First-principles data

| formula | system | functional | remark | dNN of W [Å] |
|---|---|---|---|---|
| an extra W atom in amorphous Zr2Al2O7 | charge 0, mean over cells' lowest sites | r2SCAN | this method missed its lab check; a learned potential made the glass; an electronic state is unsure | 1.96 |
| interstitial W impurity in a-Si:H with hydrogen concentration of 10 at.% | q = +2, ensemble mean over amorphous models, lowest-energy site in each | r2SCAN | this method missed its lab check; a learned potential made the glass; charge or spin leaves the guest in some cells; an electronic state is unsure | 2.21 |